compound, space group, theory, remark, result
AlCr5Se8, F-43m, r²SCAN, -, highest phonon frequency 332 cm-1; highest longitudinal phonon frequency at gamma 330 cm-1; mean phonon frequency 184 cm-1; Debye temperature of the mean phonon frequency 352 K; widest phonon gap 32 cm-1; zero point energy 34.1 meV/atom
AlVW2O8, P2/c, r2SCAN+U, -, highest phonon frequency 842 cm-1; highest longitudinal phonon frequency at gamma 842 cm-1; mean phonon frequency 409 cm-1; Debye temperature of the mean phonon frequency 785 K; widest phonon gap 0 cm-1; zero point energy 76.1 meV/atom
YBiNi2O6, R3, r2SCAN+U, -, highest phonon frequency 611 cm-1; highest longitudinal phonon frequency at gamma 607 cm-1; mean phonon frequency 328 cm-1; Debye temperature of the mean phonon frequency 629 K; widest phonon gap 12 cm-1; zero point energy 61.0 meV/atom
CaMgIn4S8, R3m, r²SCAN, -, highest phonon frequency 402 cm-1; highest longitudinal phonon frequency at gamma 378 cm-1; mean phonon frequency 195 cm-1; Debye temperature of the mean phonon frequency 373 K; widest phonon gap 12 cm-1; zero point energy 36.2 meV/atom
CrBr3, R-3, r2SCAN+U+rVV10, -, highest phonon frequency 315 cm-1; highest longitudinal phonon frequency at gamma 311 cm-1; mean phonon frequency 153 cm-1; Debye temperature of the mean phonon frequency 294 K; widest phonon gap 58 cm-1; zero point energy 28.5 meV/atom
pseudobrookite-type Sc2TiO5, -, r²SCAN, -, highest phonon frequency 861 cm-1; highest longitudinal phonon frequency at gamma 861 cm-1; mean phonon frequency 383 cm-1; Debye temperature of the mean phonon frequency 735 K; widest phonon gap 0 cm-1; zero point energy 71.3 meV/atom
MgAlTiS4, Imma, r²SCAN, "has imaginary modes; may be too low, without LO-TO splitting", highest phonon frequency 418 cm-1
SrAg(SeO3)2, C2/c, r²SCAN, -, highest phonon frequency 857 cm-1; mean phonon frequency 322 cm-1; Debye temperature of the mean phonon frequency 617 K; widest phonon gap 109 cm-1; zero point energy 59.8 meV/atom; isochoric specific heat at 298 K 0.438 J/(g K)
EuAl2Cl8, P2/c, r2SCAN+rVV10, -, highest phonon frequency 544 cm-1; highest longitudinal phonon frequency at gamma 544 cm-1; mean phonon frequency 199 cm-1; Debye temperature of the mean phonon frequency 382 K; widest phonon gap 130 cm-1; zero point energy 37.1 meV/atom
MoBr3, P63/mcm, r2SCAN+U+rVV10, -, highest phonon frequency 265 cm-1; highest longitudinal phonon frequency at gamma 261 cm-1; mean phonon frequency 134 cm-1; Debye temperature of the mean phonon frequency 258 K; widest phonon gap 13 cm-1; zero point energy 25.0 meV/atom
SbAsTeSe2, R3m, r2SCAN+rVV10, "may be too low, without LO-TO splitting", highest phonon frequency 219 cm-1
Ti3B2, P4/mbm, r²SCAN, -, highest phonon frequency 733 cm-1; mean phonon frequency 346 cm-1; Debye temperature of the mean phonon frequency 663 K; widest phonon gap 180 cm-1; zero point energy 64.3 meV/atom; isochoric specific heat at 298 K 0.593 J/(g K)
Rb2Mn3S4, Ibam, r2SCAN+rVV10, -, highest phonon frequency 347 cm-1; highest longitudinal phonon frequency at gamma 347 cm-1; mean phonon frequency 176 cm-1; Debye temperature of the mean phonon frequency 338 K; widest phonon gap 36 cm-1; zero point energy 32.8 meV/atom
huangite (CaAl6(SO4)4(OH)12), -, r2SCAN+rVV10, -, highest phonon frequency 3668 cm-1; highest longitudinal phonon frequency at gamma 3668 cm-1; mean phonon frequency 800 cm-1; Debye temperature of the mean phonon frequency 1535 K; widest phonon gap 2252 cm-1; zero point energy 148.8 meV/atom
Rb2GeS3, C2/m, r2SCAN+rVV10, -, highest phonon frequency 466 cm-1; highest longitudinal phonon frequency at gamma 466 cm-1; mean phonon frequency 165 cm-1; Debye temperature of the mean phonon frequency 317 K; widest phonon gap 51 cm-1; zero point energy 30.8 meV/atom
Ca4GeP4, P4_2/nmc, r²SCAN, -, highest phonon frequency 375 cm-1; highest longitudinal phonon frequency at gamma 375 cm-1; mean phonon frequency 198 cm-1; Debye temperature of the mean phonon frequency 379 K; widest phonon gap 43 cm-1; zero point energy 36.8 meV/atom
CaZnOSe, P63mc, r²SCAN, -, highest phonon frequency 606 cm-1; mean phonon frequency 220 cm-1; Debye temperature of the mean phonon frequency 422 K; widest phonon gap 92 cm-1; zero point energy 40.9 meV/atom; isochoric specific heat at 298 K 0.444 J/(g K)
AgIn2PSe2, I-4m2, r2SCAN+rVV10, -, highest phonon frequency 331 cm-1; highest longitudinal phonon frequency at gamma 329 cm-1
RbCo2Se3, Cmcm, r²SCAN, "may be too low, without LO-TO splitting", highest phonon frequency 311 cm-1
FeSeS, Pmn21, r²SCAN, -, highest phonon frequency 409 cm-1; highest longitudinal phonon frequency at gamma 409 cm-1; mean phonon frequency 267 cm-1; Debye temperature of the mean phonon frequency 513 K; widest phonon gap 0 cm-1; zero point energy 49.7 meV/atom
K3ZnH5, I4/mcm, r²SCAN, -, highest phonon frequency 1587 cm-1; mean phonon frequency 507 cm-1; Debye temperature of the mean phonon frequency 973 K; widest phonon gap 708 cm-1; zero point energy 94.4 meV/atom; isochoric specific heat at 298 K 0.792 J/(g K)
Na5Eu4Si4O16F, I-4, r²SCAN, -, highest phonon frequency 1025 cm-1; highest longitudinal phonon frequency at gamma 1025 cm-1; mean phonon frequency 371 cm-1; Debye temperature of the mean phonon frequency 712 K; widest phonon gap 285 cm-1; zero point energy 69.0 meV/atom
BaGdO3, Imma, r²SCAN, "has imaginary modes; may be too low, without LO-TO splitting", highest phonon frequency 568 cm-1
Sc3PbC, Pm-3m, r²SCAN, -, highest phonon frequency 550 cm-1; mean phonon frequency 244 cm-1; Debye temperature of the mean phonon frequency 469 K; widest phonon gap 116 cm-1; zero point energy 45.4 meV/atom; isochoric specific heat at 298 K 0.306 J/(g K)